Zr2Ir (I4/mcm), r2SCAN structure by DFT (r2SCAN) (remark: the lattice has imaginary phonons at 295 K in one or more functionals) => ⟨v$_F$⟩ 3.35 ×10⁵ m/s
Mo (molybdenum) (Im-3m), ledge along [-111] on the (211)-oriented surface, unreconstructed, one layer high, from the vicinal (312) surface with terraces 6.6 Å wide by r²SCAN+rVV10 on rescaled PBEsol geometries (remark: such dipoles came out smaller than the few measured ones) => step dipole moment per repeat unit (positive when it reduces the work function) -0.054 D
interstitial Ag in amorphous Ta$_{50}$C$_{25}$N$_{25}$, relaxed from the largest voids, mean over sites by DFT (r2SCAN) (remark: a learned potential made the glass) => q$_{Bader}$(Ag) at the lowest-barrier saddle point -0.05 e, Bader volume of Ag at the transition state of the easiest hop 17.1 Å³, on-site magnetic moment of silver at the saddle point of the lowest-activation-energy hop 0.0 Bohr magnetons, first-neighbor distance of Ag at the saddle of the hop with the lowest activation energy 2.15 Å
gas-phase dissociative ionization e⁻ + InMe(OSiH3) → In(OSiH3)⁺ + CH3 + 2 e⁻ by ωB97M-V//ωB97X-D3(BJ) (remark: not checked against measurements) => thermochemical threshold E$_{th}$(0 K) 9.87 eV
S segregant at the O-terminated Ir(111)/SiO$_2$(0001) coincidence interface (SiO$_2$ as α-quartz), one solute atom per 0.83 nm², matched at 13:4 surface cells, rotated by 13.9°, SiO2 strained by -0.4% and -0.4% by DFT (PBEsol) (remark: not checked against measurements; an idealized interface, with no sites tried inside the SiO2; the partner has distorted) => minimum segregation energy over all sites, relative to a substitutional site in bulk Ir (negative if bound) -2.77 eV
single Al atom on free-standing ML h-BN with an N-rich 5-7 tilt grain boundary (N-N bonds, misorientation 21.8°) by rev-vdW-DF2 on r²SCAN+rVV10 geometries (remark: not checked against measurements; the highest hop lies on one face, not in the crossing) => cross-layer diffusion barrier from the global-minimum site 2.22 eV
amorphous In-Ga-Zn-O (In:Ga:Zn = 1:2:1), O atom (bonded to 2 In and 1 Ga; 3.34 Å from the defect) at interstitial H (charge -1; as a hydroxyl; nearest metals Ga at 2.4 Å, In at 2.5 Å, Ga at 3.0 Å, In at 3.3 Å and Ga at 3.3 Å) by HSE06 on r²SCAN geometries (remark: such values missed their lab check; a learned potential made the glass; metals trap two of the electrons, and in HSE06 such forms are almost never as stable as charge +1; includes a lasting rearrangement of the glass; the sign means little, as η is near 1) => ¹⁷O quadrupole coupling C_Q (eQV_zz/h) 3.03 MHz
a-InGaZnO$_4$ obtained at a quenching rate of 270 K ps⁻¹, O atom (bonded to 3 In and 1 Ga; 3.09 Å from the defect) at interstitial H (charge -1; as a hydroxyl; nearest metals In at 2.5 Å, In at 2.5 Å, In at 2.8 Å, Zn at 2.8 Å and In at 3.0 Å) by DFT (r2SCAN) (remark: such values missed their lab check; a learned potential made the glass; metals trap two of the electrons, and in HSE06 such forms are almost never as stable as charge +1) => ¹⁷O quadrupole coupling C_Q (eQV_zz/h) -3.13 MHz, EFG asymmetry parameter η 0.09
gas-phase dissociative electron attachment e⁻ + Se(OMe)2 → Se(OMe) + OCH3⁻ by PBE0-D3(BJ)//ωB97X-D3(BJ) (remark: not checked against measurements) => thermochemical threshold E$_{th}$(0 K) 0.90 eV
silicon-I, complex of a substitutional platinum impurity and interstitial sodium, net spin 0 μB at charge +1 and 1 μB at charge 0 by HISS (remark: the spin is unsure; such values missed their lab check) => Franck–Condon shift d$_{FC}$ in charge state +1, from the geometry of charge state 0 0.18 eV, Huang–Rhys factor for lattice relaxation after the charge-state change 0 → +1, evaluated in charge state +1 10, effective mode energy in charge state +1, one-dimensional +1/0 configuration coordinate 17 meV, Franck–Condon shift d$_{FC}$ in charge state 0, from the geometry of charge state +1 0.17 eV, Huang–Rhys factor for lattice relaxation after the charge-state change +1 → 0, evaluated in charge state 0 14, effective mode energy in charge state 0, one-dimensional +1/0 configuration coordinate 12 meV
Al(CH3)3 adsorbed on Al/Ni-terminated NiAl(110) precovered with 2.4 acac per nm², 1.64 nm² cell, acac: acetylacetonate by r²SCAN+rVV10//rev-vdW-DF2 (remark: the same calculation in rev-vdW-DF2 missed its lab check on clean surfaces) => adsorption energy, with more negative values meaning stronger binding -0.77 eV
ethylbenzene/Ru(0001) adlayer system, 1.02 nm² cell, PhEt: ethylbenzene by r²SCAN+rVV10//rev-vdW-DF2 (remark: not checked against measurements; a forced packing, past saturation) => average binding energy per adsorbate at 3.9 per nm², with negative meaning bound -0.86 eV